Calculated properties

PBEsol (partly with r2SCAN force constants) + T-matrix and Boltzmann transport predicts that a substitutional C impurity at the Al site in aluminum antimonide (No. 216) (q = +1, defect density 1×10²⁰ cm⁻³, without phonon-carrier scattering) (remark: the same calculation in r2SCAN missed its lab check on dopants that give free carriers) has a lattice thermal conductivity at 300 K with defect scattering from the mass difference only of 39.7 W/mK.
PBEsol (partly with r2SCAN force constants) + T-matrix and Boltzmann transport predicts that a substitutional P impurity at the O site in beta-gallium oxide (3-fold O site (bonded to 2 tetrahedral Ga), q = +1, off-site P, without phonon–carrier scattering, defect density 1e20 cm⁻³, orientational average) (remark: the same calculation in r2SCAN missed its lab check on dopants that give free carriers) has a lattice thermal conductivity at 300 K with defect scattering from the mass difference only of 16.8 W/mK.
HSE06 (partly with r2SCAN force constants) + T-matrix and Boltzmann transport gives a substitutional Ti impurity at the Al site in wurtzite aluminum nitride (q = +1, defect density 1×10²⁰ cm⁻³, without phonon-carrier scattering) (remark: the same calculation in r2SCAN missed its lab check on dopants that give free carriers; the defect's scattering is probably a little low) a lattice thermal conductivity perpendicular to the c axis at 300 K of 236 W/mK and a c-axis lattice thermal conductivity κL at 300 K of 216 W/mK.
r2SCAN + T-matrix and Boltzmann transport gives a substitutional Ge impurity at the Al site in sapphire (alumina) (q = -1, without phonon-carrier scattering, orientational average) (remark: this method missed its lab check on dopants that give free carriers; the defect's scattering is probably a little low) a lattice contribution to the thermal conductivity at 300 K with 1 × 10¹⁷ defects per cm³ of 39.5 W/mK, a phononic thermal conductivity at 300 K with 1 × 10¹⁸ defects per cubic centimeter of 39.3 W/mK, a lattice heat conductivity for 1 × 10¹⁹ defects per cubic centimeter at 300 K of 37.4 W/mK, a lattice thermal conductivity at 300 K for a defect concentration of 1 × 10²⁰ cm⁻³ of 28.5 W/mK and a phononic thermal conductivity at 300 K with 1 × 10²¹ defects per cubic centimetre of 14.3 W/mK.
HSE06 (partly with r2SCAN force constants) + T-matrix and Boltzmann transport predicts that a substitutional Li impurity at the C site in 4H-silicon carbide (No. 186) (4H crystal, defect of charge -1, Li shifted off the k-type C site as in a vacancy-interstitial complex, carrier-phonon scattering omitted, orientation-averaged) (remark: the same calculation in r2SCAN missed its lab check on dopants that give free carriers; the defect's scattering is probably a little low; rough, as it's largely extrapolated to long waves; from a small supercell, whose images affect the defect strongly) has a phononic thermal conductivity at 300 K with 1 × 10²¹ defects per cubic centimetre of 85.2 W/mK.
PBEsol (partly with r2SCAN force constants) + T-matrix and Boltzmann transport gives a substitutional As impurity at the Si site in β-silicon nitride (1E20 defects/cm3 of charge -1, As shifted off its lattice site (interstitial-like, adjacent vacancy), phonon scattering by carriers not included) (remark: the same calculation in r2SCAN missed its lab check on dopants that give free carriers; the defect's scattering is probably a little low; may not be converged in the phonon mesh; this method makes the pure crystal's conductivity far too high) a lattice thermal conductivity perpendicular to the c axis at 300 K of 53.5 W/mK and a c-axis lattice thermal conductivity κL at 300 K of 96.3 W/mK.
r2SCAN + T-matrix and Boltzmann transport predicts that an interstitial Co atom in cubic diamond (carbon) (charge state -1, free-carrier scattering neglected) (remark: this method missed its lab check on dopants that give free carriers) has a lattice contribution to the thermal conductivity at 300 K with 1 × 10¹⁷ defects per cm³ of 2310 W/mK, a phononic thermal conductivity at 300 K with 1 × 10¹⁸ defects per cubic centimeter of 2100 W/mK, a lattice heat conductivity for 1 × 10¹⁹ defects per cubic centimeter at 300 K of 1270 W/mK and a lattice thermal conductivity at 300 K for a defect concentration of 1 × 10²⁰ cm⁻³ of 391 W/mK.
r2SCAN + T-matrix and Boltzmann transport gives Mo on a lattice site in diamond cubic silicon (No. 227) (neutral charge state, spin moment 2 μB, defect density 1×10²⁰ cm⁻³) (remark: this method missed its lab check; leaves out scattering by the defect's spin or reorientation) a LTC at 300 K with a 20 nm boundary MFP of 12.9 W/mK, a LTC at 300 K with a 100 nm boundary MFP of 24.1 W/mK and a LTC at 300 K with a 1000 nm boundary MFP of 37.0 W/mK.